formula	symmetry	system	functional	result
FeY<sub>8</sub>	P-62m, #189	-	DFT (r2SCAN)	density of electronic states g(E) within roughly 0.2 eV on either side of the Fermi level 1.103 states/eV per atom; spin polarization near the Fermi level 12.83 %; maximum atom-resolved spin moment 0.264 μ_B
ZnOsMnMo	F-43m, #216	-	TM	density of electronic states g(E) within roughly 0.2 eV on either side of the Fermi level 0.678 states/eV per atom; average v<sub>F</sub> 2.603 10⁵ m/s; spin polarization near the Fermi level -78.23 %; maximum atom-resolved spin moment 1.162 μ_B
Ni<sub>2</sub>Fe<sub>5</sub>	C2/m, #12	-	PBEsol+SOC	density of electronic states g(E) within roughly 0.2 eV on either side of the Fermi level 1.028 states/eV per atom; maximum atom-resolved spin moment 2.556 μ_B; largest orbital moment magnitude on any atom 0.049 μ_B
Ga<sub>2</sub>Ag<sub>2</sub>ScSr	P-3m1, #164	+2.25% uniaxial strain along [0001]	TPSS	density of electronic states g(E) within roughly 0.2 eV on either side of the Fermi level 0.537 states/eV per atom; elastic strain energy 2.467 meV/atom; axial stress under uniaxial loading (tensile positive) 1.881 GPa